DFT results

With HSE06 hybrid DFT, we obtain for a Ga vacancy near the interface of Al2O3 on As-terminated In0.5Ga0.5As(001) (2.4 Å into the In0.5Ga0.5As from interface 2, the lower As-terminated (001) face of In0.5Ga0.5As against Al2O3, at a site bonded to 4 As) (remark: one site in one model; a metastable level; the defect moves or rebonds away from this site; not converged with the cell's size; this method missed its lab check; includes rebonding) a vertical level above valence band of In0.5Ga0.5As (charge 0 to -1) of 1.28 eV, a relaxation energy after the vertical transition (charge 0 to -1) of 0.76 eV and a mass-weighted displacement ΔQ between the charge states (0/-1) of 33.6 amu^½ Å.